PtCu₂Al (110) [F4̄3m], 8.4 Å thick by hybrid DFT (HSE06) (remark: doubtful: it includes the strain energy of another functional's geometry) -> surface energy γ 1.44 J/m²
Ru3RhAl4 [I4/mmm], (100) surface, 10.5 Å film by MS-B86bl (remark: doubtful: it includes the strain energy of another functional's geometry) -> surface energy γ 2.50 J/m²
Mg₂Au₃Cu (010) [Cmmm], 20.2 Å thick by WC (remark: doubtful: it includes the strain energy of another functional's geometry) -> surface energy γ 1.24 J/m²
Co2PtNi3 [R-3m], (0001) surface, 12.4 Å film by hybrid DFT (HSE06) (remark: doubtful: it includes the strain energy of another functional's geometry) -> surface energy γ 0.99 J/m²
zinc selenide (010) [Pmmn], 6.1 Å thick by WC (remark: doubtful: it includes the strain energy of another functional's geometry) -> surface energy γ 0.32 J/m²; vs experiment: ZnSe (F-43m): surface energy 0.6 J/m² ((110) face, fracture energy, fracture experiments)
Hf₆AuAs₂ (101̄0) [P6̄2m], 12.8 Å thick by DFT-PBEsol -> surface energy γ 1.86 J/m²
Ag₂Cu₅ (100) [I4/mmm], 5.5 Å thick by EAM (force field) -> surface energy γ 1.23 J/m²
TiTa2Ge2 [P4/mbm], (100) surface, 10.1 Å film by HSEsol (remark: doubtful: it includes the strain energy of another functional's geometry) -> surface energy γ 2.87 J/m²
Zr2Sn [P4/nmm], (100) surface, 4.1 Å film by r2SCAN+rVV10 -> surface energy γ 1.86 J/m²
Cd3Zn2Se2Te3 [R3m], (11-20) surface, 8.7 Å film by DFT-PBEsol -> surface energy γ 0.29 J/m²
TiNbMoZn (110) [P4mm], 9.2 Å thick by DFT (r2SCAN) -> surface energy γ 2.21 J/m²
Zr₅NbC₅ (100) [C2/m], 14.7 Å thick by vdW-DF3-opt2 (remark: doubtful: it includes the strain energy of another functional's geometry) -> surface energy γ 3.75 J/m²
gamma-TaNO (001), 6.4 Å thick by DFT-PBEsol -> surface energy γ 1.27 J/m²
LuZnSn₂ (100) [P4/nmm], 8.5 Å thick by r2SCAN+SOC -> surface energy γ 0.91 J/m²
RuCuAl₄ (101) [P4/mmm], 10.0 Å thick by PET-OMAD-S (machine-learned potential) -> surface energy γ 1.22 J/m²
Zr₃Se₂ (100) [I4/mmm], 3.7 Å thick by hybrid DFT (HSE06) (remark: doubtful: it includes the strain energy of another functional's geometry) -> surface energy γ 1.65 J/m²